Ni8Ga2Sb, thin (001)-oriented layer, ~11 Å thick, indexed on the ordered crystal's axes, outermost Ni replaced by Pt
functional: GGA-PBEsol
D(E) averaged from about 0.2 eV below to about 0.2 eV above E_F: 0.846 states/eV per atom